First-principles data

PBEsol on HSE06 geometries run on wurtzite AlN (P6_3mc, No. 186), (Y_Al + Ca_Al) complex, charge +1, spin 1, about Cs symmetry, nucleus: Al with 4 N at 1.85 to 1.90 Å, 1.9 Å from the atom with the most spin, mean of 2 alike (remark: the isotropic part lacks core polarization) finished: isotropic component of the aluminum-27 hyperfine interaction = -9.48 MHz, ²⁷Al dipolar hyperfine coupling b (A∥ = a_iso + 2b) = 0.22 MHz
PBEsol on HSE06 geometries run on alpha-aluminium oxide (R-3c), bismuth substitutional on aluminum, charge +1, spin 1/2, about C3 symmetry, nucleus: Al with 6 O at 1.84 to 1.98 Å, 3.23 Å from the atom with the most spin, mean of 3 alike (remark: the isotropic part lacks core polarization) finished: isotropic component of the aluminum-27 hyperfine interaction = -3.99 MHz, ²⁷Al dipolar hyperfine coupling b (A∥ = a_iso + 2b) = 0.43 MHz